Simulation summary

Within r2SCAN, Mg3Ti4N7 (R3, No. 146) is found to have a cell volume per atom of 10 Å^3/atom. AgBS2 (R3c, No. 161) was studied in r2SCAN+rVV10, where its cell volume per atom equals 18 Å^3/atom.